* single Al adatom on 1L-WS2: r2SCAN+rVV10 distance to the nearest S atom (at its lowest site) 2.53 Å, height above the clean surface's outermost atom (at its lowest site) 1.91 Å, Bader charge (at its lowest site) 0.85 e, magnitude of its Hirshfeld spin moment (at its lowest site) 0.16 μB
* adsorbed Si monomer on ML 1T-ZrS2: r2SCAN+rVV10 (remark: may depend on the cell and k-mesh) distance to the nearest S atom (at its lowest site) 2.33 Å, height above the clean surface's outermost atom (at its lowest site) 1.17 Å, Bader charge (at its lowest site) 1.30 e, magnitude of its Hirshfeld spin moment (at its lowest site) 0.01 μB